{"compound": "Pb2MoO5", "space_group": "C2/m", "method": "DFT-r2SCAN", "optical permittivity ε_opt": 4.39, "ionic dielectric constant ε_ion": 15.7, "real part of the refractive index": 2.09, "Δn": 0.117, "below-bandgap Fresnel reflectance": 0.125, "electronic polarizability αe [Å³ per formula unit]": 17.7, "observed": "refractive index = 2.18 (single crystal, at 633 nm)"}
{"compound": "alpha-Mn₂GeO₄", "system": "at T = 300 K", "method": "r2SCAN+U", "median phonon group velocity (heat-carrying modes, κ_max direction) [km s⁻¹]": 2.5, "median relaxation time τ of the heat carriers in the direction of maximum thermal conductivity [ps]": 9.2}
{"compound": "GdO₂", "space_group": "C2/m", "method": "DFT-r2SCAN", "max. phonon frequency [cm⁻¹]": 865, "mean phonon frequency [cm⁻¹]": 315, "equivalent Debye temperature for the first phonon frequency moment [K]": 604, "maximum phonon gap width Δω_max [cm⁻¹]": 309, "zero-point energy (ZPE) [meV atom⁻¹]": 58.5, "constant-volume specific heat capacity at 298 K [kJ/(kg K)]": 0.320}
{"compound": "α-VO(SO₄)", "space_group": "P4/n", "system": "at T = 300 K", "method": "r2SCAN+U+rVV10", "50% quantile of the κL-weighted phonon frequency distribution [cm⁻¹]": 98, "90% quantile of the κL-weighted phonon frequency distribution [cm⁻¹]": 228}